formation of [Co(CHN4)(H2O)5]⁺ from [Co(H2O)6]²⁺ and CHN4⁻ with release of H2O in aqueous solution, ligand, in any protonation state: tetrazolate | ωB97M-V/SMD//B3LYP-D4 with no outer waters (remark: this method missed its lab check; the method's mean absolute error on like measurements is 8.1 log units) | log10 K_assoc at T = 25 °C 5.7 | Δ_rG⦵(25 °C) -32.4 kJ/mol
silicon-doped GaAs (F-43m) with a dopant concentration of 3.4×10²⁰ atoms/cm³ (1.56% of the gallium replaced), periodically repeated neutral dopants, lattice constants fixed at the undoped r2SCAN values, no SOC | r2SCAN meta-GGA (remark: the same calculation in HSE06 missed its lab check; the sampled k-points may miss some valleys) | blue shift of the absorption edge of the undoped host at the same electron concentration in jellium 0.663 eV | optical effective mass of the undoped host with the same number of electrons added in a jellium background 0.176 m₀ | unscreened plasma energy ħω_p of the undoped host at the same electron density in jellium 1.64 eV
OH-terminated amorphous HfO2 (6.7 OH nm⁻²), reaction [C6H6N]* + MoCl5 → Cl* + [C6H6N]MoCl4 at a full inhibitor layer of aniline (bound by aniline + OH* → C6H6N* + H2O; 4.2 per nm²), 1.19 nm² supercell, gas pressure 10 Pa | transition-state theory on optB88-vdW//r2SCAN+rVV10 (remark: not checked against measurements; from a constrained structure, not a true saddle; one patch of a glass that a learned potential made; the adsorbed precursor is ionized, so this holds only at about one per cell; with estimated vibrations) | Arrhenius activation energy of the reaction from the adsorbed state at 400 °C 1.17 eV | log10 of the first-order rate constant for reaction of the adsorbed species, in s⁻¹, at 400 °C 2.2
bare NiO(100) surface, etch step CHF3(g) → CHF2 (near the surface, with no covalent bond to it) + F (on 1 Ni) (CHF3 breaking its C-F bond), 1.38 nm² surface cell | RPBE//r2SCAN+rVV10 (remark: not checked against measurements; no Hubbard U) | E_ads before reaction (negative = bound) 0.29 eV
SiH3Cl adsorbed on H-terminated Si(111), with one H on each top Si atom, molecular adsorbate, areal density 0.87 nm⁻² | HSE06-D3//r2SCAN+rVV10 (remark: not checked against measurements) | adsorbate binding energy E_b (more negative = stronger binding) -0.29 eV
α-quartz silica, substitutional osmium on the silicon site (OsSi), minimum-energy configuration at every charge state | HSE06 hybrid DFT (remark: the spin is unsure; not checked against measurements) | (0/-) CTL above the VBM 4.61 eV | d(E_T − E_V)/dp, 0/-1 level 37 meV/GPa | ∂(E_CBM − ε(0/-1))/∂P 68 meV/GPa
the reaction Ta(NH3)I* → Ta(NH3)* + I* on N-terminated ε-TaN(10-11) | optB88-vdW//rev-vdW-DF2 (remark: the same calculation in rev-vdW-DF2 missed its lab check) | activation energy (E_a) relative to the adsorbed reactant state 0.27 eV
reaction AlCl3* → AlCl2* + Cl* on Al-terminated θ-CuAl2(001) precovered with 15.7 Al per nm², surface cell area 1.46 nm² | optB88-vdW//rev-vdW-DF2 (remark: the same calculation in rev-vdW-DF2 missed its lab check on clean surfaces' barriers) | activation energy (E_a) relative to the adsorbed reactant state 0.23 eV | transition-state energy referenced to the vapor-phase reactant -1.46 eV | transition-state destabilisation relative to the clean surface, both energies referenced to the gas (positive = less stable) 0.18 eV